Calculated properties

GaAlNAs (space group I-4m2) was studied in DFT-PBE, where its cell volume per atom equals 16.6 Å3/atom.